Computed values

With r2SCAN, we obtain for Co solute at the Σ9(114)[1-10] STGB in bcc W (substituting for W 1.3 Å from the boundary plane, one solute atom per 0.85 nm²) (remark: this method missed its lab check) a segregation energy ΔE_seg from a bulk W substitutional site (negative if bound) of -0.74 eV.